Computed values

Crystal & Symmetry & Case & Method & Remark & Result \\
\hline
InAlPBi & Pmc2$_{1}$, #26 & - & DFT (r2SCAN) & - & cell volume per atom 28.3 Å³ per atom \\
Ba$_{4}$BiAsO$_{8}$ & Cmmm, #65 & uniaxially strained by -1.5% along [100] & MACE-MPA-0 (machine-learned potential) & - & lowest zone-center optical phonon frequency (negative if imaginary) -48.43 cm⁻¹ \\
ZrSn$_{3}$TeSe$_{7}$ & Pm, #6 & - & rVV10 & - & theoretical E$_{g}$ 0.00 eV \\
Rb$_{2}$LiBi & Cmcm, #63 & -2% (001) biaxial strain & DFT (PBEsol) & without LO-TO splitting & highest optical phonon frequency at Γ 416 cm⁻¹ \\